## ScGe2 (010) [Cmcm]/SrS (100) [Fm-3m]
r2SCAN+rVV10 results
minimum interfacial distance: 2.42 Å
interface dipole potential: 1.81 eV

## CaSnF6 (11-20) [R-3]/ScAlN2 (100) [Pmc21] [wurtzite (11-20)] interface, coincidence cell 2
r2SCAN+rVV10 with HSE06 band edges results
valence band offset ΔEv (positive if lower in ScAlN2): -4.28 eV
conduction band offset ΔEc (positive if lower in ScAlN2): -0.516 eV

## Pm-3m ScF3(110) on C2/c Nb2O5(001)
r2SCAN+rVV10 results
work of separation per unit area: 1.23 J/m²
minimum interfacial distance: 2.02 Å
interface dipole potential: 1.87 eV

## NdScO3 (100) [Pnma]/SnO2 (100) [P42/mnm] interface, coincidence cell 2
r2SCAN+rVV10 with HSE06 band edges results
remark: 4f levels left out
valence band offset ΔEv (positive if lower in SnO2): 0.670 eV
conduction band offset ΔEc (positive if lower in SnO2): 3.94 eV